Formula & Symmetry & Case & Method & Remark & Computed band gap [eV] & experimental value \\
\hline
ScAuTe3 (scandium gold telluride) & Cmc21 & - & rVV10 & - & 0.00 & - \\
Li2ClI & I-42d & - & WC & - & 4.33 & - \\
Ca3SeC3 & P-6m2 & +1% biaxial strain in the (0001) plane & HSE06 hybrid DFT & - & 1.98 & - \\
Ga5PAs4 & I-4m2 & - & GW (G0W0 from r²SCAN) & - & 1.74 & GaP0.2As0.8 (alloy, F-43m): band gap 1.65 eV (300 K, direct, electroreflectance) \\
Rb2CuAuC4 (rubidium copper gold carbide) & Pmmm & at 0.5 GPa & r²SCAN+D4 & - & 2.01 & - \\
orthorhombic NiGe & - & -2% uniaxial strain along [001] & HSE06 hybrid DFT & - & 0.00 & - \\
B6AsP3Sb2 & P1 & - & HSE06 hybrid DFT & - & 1.26 & - \\
MgLaAg2Al intermetallic & I-4m2 & on the lattice of MgLaCu2Al & HSE06 hybrid DFT & - & 0.00 & - \\
CdZn7S5Se3 & P3m1 & - & rev-vdW-DF2 & - & 1.19 & - \\
antifluorite Li2Po & - & - & WC & - & 1.84 & - \\
SrO2 (strontium oxide) & C2/c & -2.25% biaxial strain in the (001) plane, other dimensions held & DD-RSH-CAM & - & 7.40 & - \\
gray Se & - & - & r²SCAN+D3(BJ) & doubtful: two programs disagree under rev-vdW-DF2 & 1.11 & band gap 1.8 eV (grey (trigonal)) \\
Pb2Zr2CGe3 & Pmm2 & - & MS2 & - & 0.00 & - \\
chalcopyrite GaCuSe2 & - & +1.5% biaxial strain in the (110) plane & r²SCAN+D3(BJ) & - & 0.56 & unstrained GaCuSe2 (chalcopyrite, I-42d): band gap 1.68 eV \\
Mo4HfSe9Te & P3m1 & - & r²SCAN+rVV10 & - & 0.00 & - \\
TaNbTiSi6 (tantalum niobium titanium silicide) & P2 & - & AM05 & - & 0.00 & - \\
ScGaN2 (scandium gallium nitride) & R-3m & - & HSE06 hybrid DFT & - & 2.62 & - \\
BaLaCuO4 (barium lanthanum copper oxide) & I4mm & - & HSE06 hybrid DFT & doubtful: it relaxed to a cell whose proportions differ from the given one's by over 8% & 0.00 & - \\
MgCN2 & R-3m & - & DD-RSH-CAM & - & 6.56 & - \\
Sn4SSeTe2 & R3m & on the lattice of Pb4SSeTe2 & r²SCAN+rVV10+SOC & - & 0.24 & - \\
Al3B2As5 & R3m & - & HSE06 hybrid DFT & - & 1.27 & - \\
LaTiNi2Zn intermetallic & I-4m2 & - & HSE06 hybrid DFT & - & 0.00 & - \\
TiV4W intermetallic & F-43m & +2% biaxial strain in the (001) plane & HSEsol & - & 0.00 & - \\
PbLiNO & R3m & - & r²SCANh & - & 0.63 & - \\
Cs3YNb2O8 (cesium yttrium niobium oxide) & P-3m1 & - & DD-r²SCANH & - & 7.68 & - \\
InGa5As6 (indium gallium arsenide) & P-4m2 & - & HSEsol & - & 0.98 & - \\
SbInO3 & Pna21 & - & HSE06 hybrid DFT & - & 3.58 & - \\
InGaS2 (indium gallium sulfide) & R3m & on the lattice of InGaSe2 & RS-DDH+SOC & - & 1.66 & - \\
SiSTe & R-3m & - & HISS & - & 0.00 & - \\
SrC2-II & C2/c & - & HSE06 hybrid DFT & - & 3.49 & - \\
Mg2CdZnSe4 (magnesium cadmium zinc selenide) & P-4m2 & -1% biaxial strain in the (110) plane & TASK & - & 3.31 & - \\
Sc4MoWN8 (scandium molybdenum tungsten nitride) & F222 & - & HISS & - & 2.17 & - \\